{"formula": "decomposition of adsorbed SiIOCH(CH2N(CH3)2)(CH3) to adsorbed dmap and SiI on silicon-terminated NiSi2(111)", "case": "dmap: 1-dimethylamino-2-propoxide", "xc": "harmonic transition-state theory on optB88-vdW//rev-vdW-DF2", "remark": "the same calculation in rev-vdW-DF2 missed its lab check on barriers", "log₁₀ of the forward rate constant kf (s⁻¹) at 200 °C": 9.8, "log₁₀ of the forward rate constant kf (s⁻¹) at 300 °C": 10.3, "log₁₀ of the forward rate constant kf (s⁻¹) at 400 °C": 10.7, "lg(k_rev/s⁻¹) at 300 °C, site-normalised, unit coverages": 7.3}
{"formula": "Na adatom on freestanding monolayer 1T-HfS2", "xc": "HSE06", "remark": "depends on the cell's size; not checked against measurements", "binding energy of the free neutral atom to the sheet (positive if bound) [eV]": 2.08}
{"formula": "dried amorphous SiO2, with strained, exposed Si and 1.4 free OH per nm²", "case": "C atom (in C9H17N2Zr; bonded to H, 2 C and Zr; one of 5 alike) of reacted ZrCp(NMe2)3 (split into C9H17N2Zr (on O) and C2H6N (on Si)), coverage 0.69 per nm²", "xc": "HSE06 ΔSCF on r2SCAN+rVV10 geometries", "remark": "its lab check passed, but had no case like this; one small patch, and a learned potential made the glass; the surface is metastable, as it has a lower form; other products may be lower", "C 1s core-level binding energy (CLBE, from the surface's pre-adsorption vacuum level, aligned to one measured peak) [eV]": 289.96}
{"formula": "unsupported 12-cation-layer HfO2 (112) slab cleaved from the tetragonal P42/nmc phase", "case": "indices in the a, b, c = 3.6, 3.6, 5.2 Å setting, adsorbate-free, no symmetry breaking allowed", "xc": "r2SCAN+rVV10", "remark": "not checked against measurements; keeps its phase only while its symmetry is held; the k-mesh can miss a band edge", "mean ionization potential (IP) of the top and bottom surfaces [eV]": 5.61, "electron affinity referenced to the mean vacuum level of the two surfaces [eV]": 1.45, "calculated bandgap (counting any surface states) [eV]": 4.2}
{"formula": "bare Cu(111)", "case": "reaction C6H13S* → C6H12 + SH* at a full inhibitor layer of hexanethiol (bound by HexSH → C6H13S* + ½ H2; 6.1 per nm²), 1.48 nm² cell", "xc": "rev-vdW-DF2//r2SCAN+rVV10", "remark": "r2SCAN+rVV10 missed its lab check on layers' densities and losses", "E_rxn, separated final state [eV]": 1.61}
{"formula": "GaN(0001), with NH2 on three in four of the top Ga atoms and NH3 on the rest", "xc": "r2SCAN ΔSCF on r2SCAN+rVV10 geometries", "remark": "its lab check passed, but had no case like this; the slab has an unscreened polarization field; its calibration, in a metal, may not carry over", "EB(Ga 2p3/2) (interior site ~6 Å deep, E_vac = 0, calibrated to one experimental line) [eV]": 1120.94}
{"formula": "Y-doped polar orthorhombic (Pca2_1) ZrO2 with Y on 6.25% of cation sites, compensating vacancies on 1.56% and uncompensated vacancies on 1.56% of the O sites", "case": "zero stress, single Zr30Y2O62 SQS, lowest-energy unconstrained switching path found, 32 f.u. reversed", "xc": "r2SCAN+rVV10", "remark": "not checked against measurements; a path that begins at a vacancy wasn't tried", "polarization switching barrier [meV per formula unit]": 34.0}
{"formula": "Si(001)-2×1 with H background coverage around the reaction site and one Sb surface atom at the nearest like site not bonded to that site", "case": "reaction SiHCl3(g) → SiHCl2* + Cl* (dissociative adsorption) at the two atoms of one dimer (bare Si and bare Si), Sb with no H attached, in-plane cell area 2.36 nm2", "xc": "r2SCAN+rVV10", "d(Si–Si) at the TS (bond formed) [Å]": 3.08, "d(Cl–Si) at the TS (bond formed) [Å]": 2.40, "d(Si–Cl) at the TS (bond cleaved) [Å]": 2.16, "lower bound on the imaginary frequency of the transition state [cm-1]": 97}
{"formula": "cubic Ir", "sg": "Fm-3m", "case": "stretched along [100] with all other stress components relaxed to a constant 4 GPa hydrostatic pressure, stress and strain in excess of their hydrostatic values", "xc": "r2SCAN", "σ_true (tension, ε = 1%) [GPa]": 5.05, "σ_true (tension, ε = 2.5%) [GPa]": 12.4, "σ_true (tension, ε = 5%) [GPa]": 23.6, "σ_true (tension, ε = 7.5%) [GPa]": 33.2, "σ_true (tension, ε = 10%) [GPa]": 40.9}
{"formula": "cubic RhSi", "sg": "P2_13", "case": "freestanding NW (wire axis ∥ [110], D = 0.59 nm), 14-atom Rh7Si7 repeat unit", "xc": "RPBE on rescaled r2SCAN geometries", "density of states at the Fermi level [states/(eV atom)]": 0.654}
{"formula": "Ba,Ta-codoped polar orthorhombic Hf0.5Zr0.5O2 (Pca2₁) with 6.25% Ba and 12.5% Ta on the cation sites", "case": "zero stress, single Hf13Zr13Ta4Ba2O64 SQS, single domain, axis 1 ∥ long axis, axis 3 ∥ P (fluorite reference)", "xc": "LDA", "remark": "not checked against measurements", "piezo coefficient d33 [pm/V]": -2.4, "piezo coefficient d31 [pm/V]": -2.1, "piezo coefficient d32 [pm/V]": -3.7, "piezo coefficient d15 [pm/V]": -2.3, "piezo coefficient d24 [pm/V]": 7.5, "clamped-film piezoelectric coefficient d33,f along c [pm/V]": -4.47}
{"formula": "amorphous In-Ga-Zn oxide (In:Ga:Zn = 1:3:2)", "case": "Ga atom (bonded to 4 O at 1.79 to 1.90 Å), defect-free, quenched sample 7", "xc": "LAK on r2SCAN geometries", "remark": "such values missed their lab check; a learned potential made the glass", "gallium-71 quadrupolar coupling C_Q [MHz]": -19.7}
{"formula": "splitting of SiF2CH3* into co-products CH3* and SiF2* on the (110) face of molybdenum", "xc": "RPBE//rev-vdW-DF2", "transition-state energy relative to the adsorbed reactant [eV]": 0.76}
{"formula": "fluorinated α-Al2O3(1-102), with 8.2 terminal F and 8.2 bridging F per nm²", "case": "etch step *AlF3 + HF(g) → *AlF3-F + H (on 1 O) (HF splitting its H-F bond), 1.22 nm² surface cell", "xc": "rev-vdW-DF2//r2SCAN+rVV10", "remark": "not checked against measurements; a higher saddle may lie on the way; a lower path may exist; a surface atom is also pulled from its site; the saddle covers only a later part of the step; the surface is metastable, as it has a lower form", "reaction barrier measured from the adsorbed initial state [eV]": 2.57, "ΔETS vs. isolated reactants [eV]": 1.25}
{"formula": "otherwise H-covered Si(001)-2×1 with unrebonded SB steps", "case": "reaction Br* + H* → HBr(g) (recombinative desorption) at two neighbouring atoms of a step's edge (Si-Br and Si-H), 4.73 nm² cell", "xc": "RPBE//r2SCAN+rVV10", "remark": "not checked against measurements; its electronic state is in doubt", "E_rxn to fully separated products [eV]": 2.53}
{"formula": "beta-Ga2O3", "sg": "C2/m", "case": "Zn on Ga's site, charge 0, spin 1/2, on the Ga site with 4 O at a mean 1.84 Å, about Cs symmetry, nucleus: Ga with 6 O at 1.94 to 2.09 Å, 3.71 Å from the atom with the most spin", "xc": "DD-PBE0 on HSE06 geometries", "⁶⁹Ga nuclear quadrupole coupling eQV_zz/h [MHz]": 13.7, "net spin within the atom's Voronoi cell [electrons]": 0.000}